DFT results

hydroxylated monoclinic HfO2(-111), with 2.3 terminal OH, 2.3 bridging OH and 2.3 H2O per nm², C atom (in C4H12NSi; bonded to 3 H and C; one of 2 alike) of the adsorbed product of the step O-H* + SiH2(NEt2)2 → O-SiH2(NEt2)* + HNEt2, coverage 0.76 per nm²
functional: PBEsol ΔSCF on r2SCAN+rVV10 geometries
remark: its lab check passed, but had no case like this; the product may have lower forms
C 1s binding energy (referenced to the vacuum level of the adsorbate-free surface, calibrated to one measured line): 289.74 eV

pristine β-Si$_3$N$_4$(0001), C atom (bonded to 2 H and 2 C; C-C 1.50 to 1.52 Å) of intact adsorbed Ru(EtCp)2, coverage 0.67 per nm²
functional: HSE06 ΔSCF on r2SCAN+rVV10 geometries
remark: its lab check passed, but had no case like this; the surface is metastable, as it has a lower form; partly dissociated, with a bond stretched by over 18%
C 1s binding energy (referenced to the vacuum level of the adsorbate-free surface, calibrated to one measured line): 291.61 eV

amorphous Al$_2$O$_3$ with 7.2 OH groups/nm², C atom (bonded to 2 H, C and S) of intact adsorbed HexSH, coverage 0.45 per nm²
functional: PBEsol ΔSCF on r2SCAN+rVV10 geometries
remark: its lab check passed, but had no case like this; one small patch, and a learned potential made the glass; the surface is metastable, as it has a lower form
C 1s binding energy (referenced to the vacuum level of the adsorbate-free surface, calibrated to one measured line): 290.94 eV

(101) surface of α-cristobalite SiO$_2$ bearing 2.4 trimethylsiloxy and 2.4 OH groups per square nanometer, C atom (in a molecule with no bond to the surface; bonded to 3 H and S) of intact adsorbed MeSO3H, coverage 0.61 per nm²
functional: HSE06 ΔSCF on r2SCAN+rVV10 geometries
remark: its lab check passed, but had no case like this; one of several forms of this termination
C 1s binding energy (referenced to the vacuum level of the adsorbate-free surface, calibrated to one measured line): 290.97 eV